First-principles data

With RPBE, we obtain for SiH₃Cl(ads) on clean Mo(110) (molecularly adsorbed at 0.89 per nm²) (remark: at best metastable, as a reacted form is lower in r2SCAN+rVV10) a min. d(Si–Mo), adsorbate Si to surface Mo of 2.52 angstrom.